First-principles data

Cl6 Cr1 Cs1 Y1 (C2, No. 5) | r²SCAN+U+rVV10 | electron effective mass m* 18.00 mₑ